Simulation summary

| Formula | Space group | Theory | Modulus of elasticity in shear [GPa] | E-modulus [GPa] |
|---|---|---|---|---|
| HgZnGeTe4 | I-4 | r2SCAN+rVV10 | 16 | 40 |
| BeAl2S4 | I-4 | DFT-r2SCAN | 39 | 97 |
| HgAsP | P41212 | r2SCAN+rVV10 | 26 | 67 |
| Ba5Nb2O9 | P63/mmc | DFT-r2SCAN | 36 | 92 |
| As2O2S | P21/c | r2SCAN+rVV10 | 16 | 39 |
| Rb5AlO4 | P21/c | DFT-r2SCAN | 10 | 28 |
| NbSiB | Cmcm | DFT-PBEsol | 189 | 447 |
| ordered Hg0.5Cd0.5Te | R3m | DFT-r2SCAN | 14 | 37 |
| MnCoSi4 | C2/m | DFT-r2SCAN | 134 | 326 |
| WSi2As4 | R3m | DFT-r2SCAN | 25.4 | 62 |
| Se3S | P3121 | r2SCAN+rVV10 | 10 | 26 |
| Ba3Fe4O12 | Im-3m | DFT-r2SCAN | 96 | 235 |
| B2 NiGa | - | DFT-PBEsol | 50 | 137 |
| MgCdZnAs2 | I41/acd | DFT-r2SCAN | 26 | 67 |
| Nd2Te3 | Pnma | r2SCAN+rVV10 | 29 | 74 |
| Na2CaTi3W3FeCo5As9 | Cm | DFT-r2SCAN | 55 | 139 |